DFT results

In experiments on unstrained GaP0.2As0.8 (alloy, F-43m), the band gap is 1.65 eV (300 K, direct, electroreflectance). Within DFT-r2SCAN, ordered GaP<sub>0.2</sub>As<sub>0.8</sub> (space group R3m, #160) (biaxially strained by +1.5% in the (0001) plane) is found to have a calculated minimum direct band gap of 0.902 eV.
Within DFT-PBEsol, BaAg2Ga (space group R-3m) (+1% biaxial strain in the (0001) plane) is found to have a density of states N(E) averaged over approximately E<sub>F</sub> ± 0.2 eV of 0.568 states/eV per atom, an elastic strain energy of 1.870 meV per atom and a ⟨σ<sub>∥</sub>⟩ (tension positive) of 1.135 GPa.
ordered W<sub>0.5</sub>Mo<sub>0.5</sub>Al<sub>5</sub> (space group P312, #149) (uniaxial strain ∥ [11-20]: +2%) was studied in revPBE+SOC, where its density of states N(E) averaged over approximately E<sub>F</sub> ± 0.4 eV equals 0.199 states/eV per atom.
Within DFT-PBE, Mn2AlSb (space group P21) (+1% uniaxial strain along [001]) is found to have a cell volume per atom of 15.3 Å³ per atom.